Crystal  Space group  Case  measured  Method  Remark  Result
N5 Nb4  I4/m  -  -  r2SCAN meta-GGA  -  bulk modulus B 290 GPa
As1 Cu1 Ge2 Te1  P21/c  -  -  r2SCAN+rVV10  -  width of the hyperbolic energy window 0.93 eV; CIELAB chroma 4; color coordinate L* 66; a* -3; CIE 1976 colour parameter b* -2; smallest principal plasma frequency ħω_p 0.23 eV
BaSrHgSn  P4/nmm  -  -  r2SCAN meta-GGA  -  total magnetic moment per atom 0.0 Bohr magnetons per atom
Cl3 S3 Ti1 Zr2  P21/m  -  -  r2SCAN+rVV10  the magnetic order is undecided  total magnetic moment per atom 0.0 Bohr magnetons per atom
Sb2 Sr4 Te1(100) slab  I-42d  -  -  r2SCAN+rVV10  -  E_surf 0.7 J m-2
Cu3 Sn4  R-3m  -  -  r2SCAN meta-GGA  -  ρ_ph(300 K) along the best-conducting direction (r2SCAN) 8.55 micro-ohm cm; ratio of the largest to the smallest principal resistivity calculated with r2SCAN 1.14; phonon-limited resistivity at 77 K from the Ziman formula (r2SCAN) 1.79 micro-ohm cm; temperature coefficient of the phonon-limited resistivity at 300 K in r2SCAN 0.346 % per K; Drude relaxation time at 300 K (r2SCAN) 10.1 fs; intraband plasma energy at the r2SCAN level 7.37 eV
La1 P12 Ru4  Im-3  -  -  r2SCAN meta-GGA  -  rms Fermi velocity 2.12 10⁵ m/s
As1 Hf1 Ir1(110) slab  Pnma  -  -  r2SCAN+rVV10  -  work function 4.6 eV
Ag1 Cu5 O3  P-3m1  temperature: 300  -  Boltzmann equation in PET-MAD, on a structure that the potential relaxed and DFT didn't  -  average lattice thermal conductivity at 300 K from the Boltzmann transport equation with a machine-learned potential 1.71 W m-1 K-1; lattice thermal conductivity along the most conductive direction at 300 K from the Boltzmann transport equation with a machine-learned potential 1.96 W m-1 K-1; Boltzmann-transport lattice thermal conductivity κ_l along the poorest-conducting direction at 300 K from a machine-learned force field 1.58 W m-1 K-1; κ_ph anisotropy ratio (max/min, 300 K, MLFF + BTE) 1.24; average isotopically pure lattice thermal conductivity at 300 K (BTE, machine-learning potential) 1.74 W m-1 K-1; average phonon broadening relative to mode frequency at 300 K from the BTE with a machine-learning force field 3.54 %
La1 N2 Zr1  Fd-3m  -  -  r2SCAN meta-GGA  -  formation energy -1.7 eV per atom
Cu2 Se1  P21/c  -  Cu2 Se1 (phase not stated): density 6.84 g/cm³ (294 K), cohesive energy 3.34 eV per atom (heats of formation)  r2SCAN+rVV10  -  D_calc 6.97 g/cc; signed distance to the hull of all other phases (positive above) 31 meV atom⁻¹; atomisation energy per atom 3.78 eV per atom
Hf1 N1 P1  P4/nmm  -  -  DFT (PBEsol)  -  total magnetic moment per atom 0.0 Bohr magnetons per atom
Be1 Ge1 N2  Pmc21  -  -  r2SCAN+rVV10  -  formation energy -0.8 eV per atom
As1 O13 Pb4 Sn2 Ta1  Pmn21  -  -  HSE06 hybrid DFT  -  computed bandgap energy 2.3 eV
Hf1 Mo3 O8  P63mc  compare: mixture  -  RPBE  -  RPBE band gap 1.17 eV
Au1 K1 S1(100) slab  Ccc2  -  -  r2SCAN meta-GGA  -  E_surf 0.2 J m-2
Ba1 Fe2 Se3  Pmc21  gap: HSE06, wavelength: 193, period: 100, width: 30, height: 150  -  r2SCAN with the gap of HSE06, with independent particles  -  refractive index n of the film at 193 nm 2.21; 193 nm k value of the film 1.43
Ge1 Te2  P-3m1  -  -  rev-vdW-DF2  -  total magnetic moment per atom 0.0 Bohr magnetons per atom
Gd2 O3  P-1  -  -  r2SCAN meta-GGA  the magnetic order is undecided  max. atomic moment 6.86 μB; J_s 0.19 T; FM stabilisation energy against the most favourable competing order -4 meV per magnetic atom
Na3Se4  P1  -  -  r2SCAN+rVV10  -  bulk modulus B 24 GPa
Ga1 Ge1 Se1(10-10) slab  P63mc  -  -  r2SCAN+D4  -  E_surf 0.8 J m-2
Al2 Ga1 Sb3  Cc  -  -  r2SCAN with independent particles and HSE06's gap  -  polarization anisotropy of the absorption onset 0.01 eV; independent-particle electronic dielectric constant 10.84; maximum theoretical power conversion efficiency (PCE) of a solar absorber layer 500 nm thick 20.8 %; linear absorption coefficient at a wavelength of 589 nm 2.93 per μm
NaBiW2O8  P-1  -  -  r2SCAN meta-GGA  -  D_calc 7.51 g/cc; signed distance to the hull of all other phases (positive above) 15 meV atom⁻¹; atomisation energy per atom 5.65 eV per atom
Mg3 Mo1 O6  R3  -  -  r2SCAN meta-GGA  -  largest eigenvalue of κ_lat (r2SCAN, phonon BTE, T = 300 K) 6.74 W m-1 K-1; ratio of lattice thermal conductivity to coefficient of linear thermal expansion at 300 K (r2SCAN) 0.68 MW/m